Simulation summary

crystal	symmetry	functional	result
rhombohedral Ca<sub>7</sub>SeCl<sub>12</sub>	R-3, no. 148	HSE06	theoretical least direct gap 5.80 eV; theoretical band gap with spin-orbit coupling 5.69 eV
tetragonal CaScGa<sub>2</sub>	P4/mmm, no. 123	r²SCAN	mean Bader basin volume (Ca) 14.6 Å³; mean Bader basin volume (Sc) 12.5 Å³; mean Bader basin volume (Ga) 29.0 Å³
monoclinic C<sub>20</sub>H<sub>30</sub>Se	C2, no. 5	HSE06	theoretical least direct gap 4.80 eV; theoretical band gap with spin-orbit coupling 4.77 eV
CHCl3	Pnma	r2SCAN+rVV10	distance to the next valence band 0.00 eV